* ordered W$_{0.5}$Mo$_{0.5}$O$_3$ in #7: r2SCAN+rVV10 ΔE vs. competing phases 8 meV atom⁻¹
* AgCd(NO2)3 in C2: r²SCAN ΔE vs. competing phases 160 meV atom⁻¹
* tantalum ruthenium rhodium boride (Ta$_3$Ru$_4$Rh$_2$B$_6$) in #1: r²SCAN ΔE vs. competing phases 11 meV atom⁻¹, total density of states (TDOS) at E$_F$ 0.51 per eV per atom
* intermetallic MgCu$_2$Al in #156: r²SCAN ΔE vs. competing phases 18 meV atom⁻¹, total density of states (TDOS) at E$_F$ 0.23 per eV per atom
* zinc selenide (ZnSe$_6$) in #5: r2SCAN+rVV10 ΔE vs. competing phases 81 meV atom⁻¹
* GaCs$_2$IBr$_6$ in #15: r2SCAN+rVV10 ΔE vs. competing phases 24 meV atom⁻¹
* vanadium tungsten aluminum silicide (VW$_8$AlSi$_2$) in #131: r²SCAN ΔE vs. competing phases 31 meV atom⁻¹, total density of states (TDOS) at E$_F$ 0.45 per eV per atom
* Nb$_5$B$_8$Cl$_2$ in #164: r2SCAN+rVV10 ΔE vs. competing phases 46 meV atom⁻¹
* SrCa(TeO3)2 in P21/c: r²SCAN ΔE vs. competing phases 29 meV atom⁻¹
* RbB$_2$F$_7$ in #5: r2SCAN+rVV10 ΔE vs. competing phases 19 meV atom⁻¹
* InSbSi$_2$Te$_6$ in #146: r2SCAN+rVV10 ΔE vs. competing phases -2 meV atom⁻¹
* NO2Cl in P21: optB86b-vdW ΔE vs. competing phases 28 meV atom⁻¹
* cobalt iridium boride (CoIrB$_2$) in #187: r²SCAN ΔE vs. competing phases 72 meV atom⁻¹, total density of states (TDOS) at E$_F$ 0.20 per eV per atom
* MgPd6BBi in P42/mmc: r²SCAN ΔE vs. competing phases 26 meV atom⁻¹
* calcium gallium aluminum oxide (CaGaAlO$_4$) in #1: HSE ΔE vs. competing phases 33 meV atom⁻¹
* Ca3GaN3 in Imm2: r²SCAN ΔE vs. competing phases 23 meV atom⁻¹
* strontium platinum nitride (SrPtN) in #123: rev-vdW-DF2 ΔE vs. competing phases 21 meV atom⁻¹, total density of states (TDOS) at E$_F$ 0.34 per eV per atom
* lithium iridium silicide (Li$_3$IrSi) in #160: r²SCAN ΔE vs. competing phases -35 meV atom⁻¹, total density of states (TDOS) at E$_F$ 0.31 per eV per atom
* calcium lead molybdenum oxide (Ca$_2$PbMoO$_6$) in #7: r²SCAN ΔE vs. competing phases 46 meV atom⁻¹
* Cs$_2$TeSe$_2$S$_2$ in #12: r2SCAN+rVV10 ΔE vs. competing phases 9 meV atom⁻¹
* GaZnCaSiP in #156: r²SCAN ΔE vs. competing phases 70 meV atom⁻¹
* intermetallic ScRh$_3$Ir$_2$ in #166: r²SCAN ΔE vs. competing phases 12 meV atom⁻¹, total density of states (TDOS) at E$_F$ 0.81 per eV per atom
* CaAl2Se4 in I422: r²SCAN ΔE vs. competing phases 29 meV atom⁻¹
* CaZnBr4 in I41/a: r2SCAN+rVV10 ΔE vs. competing phases 33 meV atom⁻¹
* intermetallic KBaBi in #62: HSE06+D3 ΔE vs. competing phases 61 meV atom⁻¹
* LuOAt in C2/m: r2SCAN+D4 ΔE vs. competing phases -81 meV atom⁻¹
* platinum hafnium oxide (PtHfO$_4$) in #65: r²SCAN ΔE vs. competing phases 54 meV atom⁻¹
* intermetallic SrGa$_7$ in #123: r²SCAN ΔE vs. competing phases 11 meV atom⁻¹, total density of states (TDOS) at E$_F$ 0.24 per eV per atom
* palladium hydride (PdH) in #186: r²SCAN ΔE vs. competing phases 54 meV atom⁻¹, total density of states (TDOS) at E$_F$ 0.23 per eV per atom
* MoO$_3$H in #1: r2SCAN+rVV10 ΔE vs. competing phases 84 meV atom⁻¹
* SbOCl in #62: r2SCAN+D4 ΔE vs. competing phases 34 meV atom⁻¹
* TaLaON$_2$ in #9: r²SCAN ΔE vs. competing phases -89 meV atom⁻¹